DFT results

SevenNet-0 (machine-learned potential) predicts that Ag1 C2 Rb1 (P4₂/mmc) has a lowest zone-center optical phonon frequency (negative if imaginary) of 25.94 cm^-1.
PET-OMat-S (machine-learned potential) gives Ir3 Ni2 (R-3m) a lowest zone-center optical phonon frequency (negative if imaginary) of 59.05 cm^-1.
DFT (PBEsol) gives Sr2UCdO6 (Fm-3m) a lowest zone-center optical phonon frequency (negative if imaginary) of -206.2 cm^-1.
MACE-MPA-0 (machine-learned potential) predicts that Co1 Mn3 Sn4 (P4/mmm) (remark: doubtful: it relaxed to a cell whose proportions differ from the given one's by over 8%) has a lowest zone-center optical phonon frequency (negative if imaginary) of 12.33 cm^-1.
PET-MAD-S 1.6 (machine-learned potential) predicts that Ba2 H2 S1 (I4/mmm) has a lowest zone-center optical phonon frequency (negative if imaginary) of 77.49 cm^-1.
DFT (PBEsol) gives Ca8 Cu1 (Fm-3m) a lowest zone-center optical phonon frequency (negative if imaginary) of 66.88 cm^-1.
BLYP+D3(BJ) gives Ga2TeSe (P-6m2) (remark: doubtful: it relaxed to a cell whose proportions differ from the given one's by over 8%) a lowest zone-center optical phonon frequency (negative if imaginary) of 29.31 cm^-1.
DFT (PBEsol) predicts that Cd1 Hg1 Se1 Te1 (R3m) has a lowest zone-center optical phonon frequency (negative if imaginary) of 23.63 cm^-1.
DFT (PBEsol) predicts that Ba2ScTaO6 (P4/mmm) (-0.5% uniaxial strain along [001]) has a lowest zone-center optical phonon frequency (negative if imaginary) of -59.87 cm^-1.
DFT (PBEsol) predicts that Br1 Cl2 Cs3 (P-6m2) (uniaxial [0001] strain of +0.8%) has a lowest zone-center optical phonon frequency (negative if imaginary) of 34.48 cm^-1, an orientationally averaged electronic relative permittivity ε_r,∞ of 2.581, a directionally averaged long-wavelength refractive index of 1.607 and an extraordinary minus ordinary refractive index of 0.038.
CHGNet 0.3.0 (machine-learned potential) predicts that Ge2 Mn1 O6 Re1 (Fm-3m) has a lowest zone-center optical phonon frequency (negative if imaginary) of -273.5 cm^-1.
PET-OMat-S (machine-learned potential) predicts that Ga1 Ni4 Sb1 Sn2 (I4/mmm) has a lowest zone-center optical phonon frequency (negative if imaginary) of -104.1 cm^-1.
MACE-MPA-0 (machine-learned potential) predicts that Pb2Zn2STe3 (C2/m) has a lowest zone-center optical phonon frequency (negative if imaginary) of -63.26 cm^-1.
DFT (PBEsol) gives Au1 Cd1 Pd2 Zn1 (Cmcm) a lowest zone-center optical phonon frequency (negative if imaginary) of 59.16 cm^-1.
DFT (PBEsol) gives Zr2CoPtCu2Al2 (P-4m2) a lowest zone-center optical phonon frequency (negative if imaginary) of 47.54 cm^-1.
DFT (PBEsol) gives Zr6SnBi2 (P-62m) a lowest zone-center optical phonon frequency (negative if imaginary) of 63.62 cm^-1.
HSE06 hybrid DFT predicts that Zr2OsSi2 (C2/m) has a lowest zone-center optical phonon frequency (negative if imaginary) of 111.3 cm^-1.
DFT (PBEsol) predicts that Fe1 Ga2 (P4/mmm) (remark: not the ground state; doubtful) has a lowest zone-center optical phonon frequency (negative if imaginary) of 130.0 cm^-1.
HSE06 hybrid DFT gives ZrNiCuSi2 (I-4m2) a lowest zone-center optical phonon frequency (negative if imaginary) of 164.9 cm^-1.
PET-OMAD-S (machine-learned potential) gives Bi1 Cs1 In1 Li1 (R3m) a lowest zone-center optical phonon frequency (negative if imaginary) of 46.68 cm^-1.
EAM (force field) predicts that Ni3Cu4 (R3m) has a lowest zone-center optical phonon frequency (negative if imaginary) of 54.75 cm^-1.
MACE-MPA-0 (machine-learned potential) gives C3 Ta1 Ti3 (Cmcm) a lowest zone-center optical phonon frequency (negative if imaginary) of 113.9 cm^-1.
DFT (PBEsol) gives Co1 Mn1 Pt1 Sn1 (F-43m) a lowest zone-center optical phonon frequency (negative if imaginary) of 131.9 cm^-1.
SevenNet-l3i5 (machine-learned potential) gives VPt3Zn2 (P4/mmm) a lowest zone-center optical phonon frequency (negative if imaginary) of 50.87 cm^-1.
PET-OMat-S (machine-learned potential) gives C1 Nb3 Sn1 (Cmcm) a lowest zone-center optical phonon frequency (negative if imaginary) of 98.16 cm^-1.
PET-OMat-S (machine-learned potential) gives Co1 Ni4 Pt1 W6 (Amm2) a lowest zone-center optical phonon frequency (negative if imaginary) of 47.06 cm^-1.
PET-OMat-S (machine-learned potential) gives Rb2PbI4 (C2/m) a lowest zone-center optical phonon frequency (negative if imaginary) of 29.81 cm^-1.
Stillinger-Weber (force field) predicts that Hg3 Se1 Te2 (I-4m2) (2 GPa) has a lowest zone-center optical phonon frequency (negative if imaginary) of 45.31 cm^-1.
PET-MAD-S 1.6 (machine-learned potential) gives Au1 Cu3 Sn4 (P-3m1) a lowest zone-center optical phonon frequency (negative if imaginary) of 50.41 cm^-1.
DFT (PBEsol) predicts that Hg4AgAl3 (P4/mmm) has a lowest zone-center optical phonon frequency (negative if imaginary) of -28.75 cm^-1.
PET-MAD-S 1.6 (machine-learned potential) gives S6 Sn7 Te1 (R-3m) a lowest zone-center optical phonon frequency (negative if imaginary) of -71.30 cm^-1.
PET-OMAD-S (machine-learned potential) predicts that Mg3Al2Se6 (R3) has a lowest zone-center optical phonon frequency (negative if imaginary) of 52.48 cm^-1.